| crystal | case | functional | remark | result |
|---|---|---|---|---|
| 2H-aluminium nitride | point defect Sb$_\text{N}$, net spin 0 μB at charge +4 and 1 μB at charge +3, in a metastable form at charge +3 | HSE06 hybrid DFT | one charge is never the lowest (negative U); the spin is unsure; a lower electronic state was found; an unsure charge correction; such values missed their lab check | spectral width of the emission at T = 0 K (e⁻ capture, initial q = +4) 0.51 eV |
| a-Ta$_2$O$_5$ (4.7 OH/nm²) | Hf atom (in C7H12HfNO; bonded to N, O and 5 C, and to 2 O of the surface) of the adsorbed product of the step O-Hf(C5H5)(NMe2)2* + H2O → O-Hf(C5H5)(NMe2)(OH)* + HNMe2 (earlier: HfCp(NMe2)3 binds at O-H and loses NMe2 as HNMe2), coverage 0.79 per nm² | HSE06 ΔSCF on r2SCAN+rVV10 geometries | not checked against measurements; one small patch, and a learned potential made the glass; the surface is metastable, as it has a lower form; the product may have lower forms; less sure for a transition metal in a compound | Hf 4f7/2 binding energy shift with respect to Hf coordinated by 3 N and 5 C in gas-phase CpHf(NMe2)3 0.69 eV |